crystal & symmetry & method & mobility of electrons at 600 K by AMSET [cm²/(V s)] & peak power factor with electrons at 600 K by AMSET [μW/(cm K²)] & Seebeck coefficient with 10¹⁹ electrons per cm³ at 600 K by AMSET [μV/K] & peak figure of merit with electrons at 600 K for an assumed lattice & mobility of electrons at 600 K by AMSET along the second-best axis [cm²/(V s)] & rate at which polar phonons scatter electrons in the pure crystal at 600 K [per ps] \\
\hline
orthorhombic BaCuScS$_{3}$ & Cmcm & AMSET without the carriers' screening of phonons (r2SCAN's bands fitted to HSE06's, with spin-orbit coupling) & 10 & 3.9 & -333 & 0.19 & 7 & 271.7 \\